First-principles data

Compound	Symmetry	Case	Theory	Result
Co20V3B6	#225	double counting: fixed, bands: r2scan, kelvin: 600	r²SCAN+DMFT at 600 K with a fixed double counting	relative resistivity variation (assumed scattering rate 1/τ → 0.1/τ) 43 %; κe(600 K) from paramagnetic DMFT 14.0 W m⁻¹ K⁻¹
LaAsS3	#11	-	r²SCANh	optical permittivity ε_opt 6.90; lowest zone-center optical phonon frequency -21 cm⁻¹; maximum phonon frequency ω_max at Γ (with NAC) 419 cm⁻¹